formula & case & functional & remark & energy relative to the rutile phase [meV per formula unit] \\
\hline
Ti-site co-substituted α-PbO$_{2}$-type TiO$_{2}$ (2 Sc + 1 W, 8-f.u. cell) & most stable of the configurations tested, unstressed & r2SCAN+rVV10 & this method missed its lab check; these methods wrongly put other TiO2 phases below rutile; the α-PbO2-type cell's phonons weren't tested & -65.1 \\